r2SCAN+rVV10 predicts that a top Zr atom (originally bonded to 6 F; already out on the surface, 6.4 Å from its lattice site) carrying 1 acac (the surface has 1 F fewer) on fluorinated monoclinic ZrO2(-111), with 18.0 F per nm² (in a rebuilt form of the surface, 1.33 nm² cell) (remark: includes a rearrangement of the surface; the surface has many rebuilt forms, and lower ones may exist; the surface is metastable, as it has a lower form) has an atomic charge of Zr from Bader analysis of 2.79 e, a sum of the Bader charges of the ligands of -0.47 e, an outward relaxation of the Zr atom of -0.30 Å, a shortest bond distance from the Zr atom to the surface of 2.10 Å and a remaining back-bond count of the Zr atom to the surface of 3.

r2SCAN+rVV10 predicts that the added Zr atom (originally bonded to 6 F) carrying 1 CH3COO (the surface has 1 F fewer) on β-ZrF4(100) with one added ZrF4 unit (1.54 nm² cell) has an atomic charge of Zr from Bader analysis of 2.86 e, a sum of the Bader charges of the ligands of -0.61 e, an outward relaxation of the Zr atom of -0.05 Å, a shortest bond distance from the Zr atom to the surface of 2.00 Å and a remaining back-bond count of the Zr atom to the surface of 4.